Simulation summary

* MgIrZn₂ (100) (I4̄m2, no. 119), 7.5 Å thin film: r²SCAN (remark: doubtful) DOS within ~0.2 eV of E_F 0.528 states/eV per atom
* CuInSn (R-3m), (11-20) surface, 6.7 Å film: vdW-DF-cx DOS within ~0.2 eV of E_F 0.500 states/eV per atom
* Ag₂Cu₇ (001) (Immm, no. 71), 12.5 Å thin film: r²SCAN (remark: doubtful) DOS within ~0.2 eV of E_F 0.330 states/eV per atom
* RuRh₃ (100) (I4/mmm, no. 139), 5.7 Å thin film: WC DOS within ~0.2 eV of E_F 1.473 states/eV per atom
* RuPtNiAl₃ (P4mm, no. 99): HSE06 DOS within ~0.2 eV of E_F 0.216 states/eV per atom
* In₃Cu₂Co₂Sb₃ (112̄0) (P3m1, no. 156), 6.2 Å thin film: HSE06 DOS within ~0.2 eV of E_F 0.294 states/eV per atom
* Mg₂Pd (100) (I4/mcm, no. 140), 12.6 Å thin film: HSE06 (remark: doubtful) DOS within ~0.2 eV of E_F 0.398 states/eV per atom
* FePt₈, (100) surface slab, ~8 Å thick ({110} of the parent cubic lattice): SCAN+rVV10 DOS within ~0.2 eV of E_F 0.972 states/eV per atom, spin polarisation of the electronic states near the Fermi level -8.61 %, maximum atom-resolved spin moment 3.506 Bohr magnetons
* YPo (101̄0) (Fm3̄m, no. 225), 6.3 Å thin film: HSE06 DOS within ~0.2 eV of E_F 0.616 states/eV per atom
* Zr₈Cu (I4/mmm, no. 139): r2SCAN+D3(BJ) DOS within ~0.2 eV of E_F 1.219 states/eV per atom
* MnAu2Zn, (110) film, about 9 Å thick, with Ag for the outermost Au: PBEsol DOS within ~0.2 eV of E_F 0.465 states/eV per atom, maximum atom-resolved spin moment 4.088 Bohr magnetons
* Sc₄GaGeC₂ (112̄0) (P6̄m2, no. 187), 6.5 Å thin film: r2SCAN+SOC (remark: doubtful) DOS within ~0.2 eV of E_F 0.372 states/eV per atom